Task: estimate the mTASK result for ordered ZnS0.8Se0.2 (space group R3m).
Answer: conduction-band effective mass 0.23 mₑ

Task: estimate the BEEF-vdW result for In2Sb2TeSe5 (space group Pm).
Answer: conduction-band effective mass 0.21 mₑ

Task: estimate the r2SCAN+rVV10 result for Zn3CdAs4P4 (space group P1).
Answer: conduction-band effective mass 0.24 mₑ

Task: estimate the LDA (VWN) result for InGaS2 (space group P3m1).
Answer: conduction-band effective mass 0.15 mₑ

Task: estimate the PBEsol result for In2SnTeO8 (space group Cmmm).
Answer: conduction-band effective mass 0.18 mₑ

Task: estimate the PBEsol result for Na3RbAg2Bi2 (space group Pm) (remark: doubtful: the gap is so narrow that the bands may be inverted).
Answer: conduction-band effective mass 0.13 mₑ

Task: estimate the rSCAN result for GaLiMgO3 (space group Imm2).
Answer: conduction-band effective mass 0.35 mₑ

Q: What does GLLB-SC give for ordered Ba0.75Sr0.25CaSn (space group Pm)?
A: The conduction-band effective mass is 0.27 mₑ.

Task: estimate the r2SCAN+rVV10 result for Pb3Te5Zn2 (space group R3m).
Answer: conduction-band effective mass 0.20 mₑ

Task: estimate the LDA result for CsRbK2ZnP2 (space group R3m).
Answer: conduction-band effective mass 0.29 mₑ

Task: estimate the HSE06 result for CdSSnTe (space group Cm) (remark: doubtful).
Answer: conduction-band effective mass 0.48 mₑ

Task: estimate the TM result for MgZn2As2 (space group P-3m1) (remark: doubtful: the cell isn't fully relaxed).
Answer: conduction-band effective mass 0.18 mₑ

Q: What does r2SCAN+D3(BJ)-ATM give for ordered CdSiP1.5Sb0.5 (space group C2)?
A: The conduction-band effective mass is 0.23 mₑ.

Task: estimate the LDA result for CsMg4Bi3 (space group P4/mmm).
Answer: conduction-band effective mass 0.30 mₑ

Task: estimate the HSE06 result for As2LiO6Ru (space group R3) (remark: not the ground state; doubtful).
Answer: conduction-band effective mass 1.70 mₑ

Q: What does r2SCAN give for ordered Mg0.5Cd0.25Zn0.25S (space group P-42m)?
A: The conduction-band effective mass is 0.23 mₑ.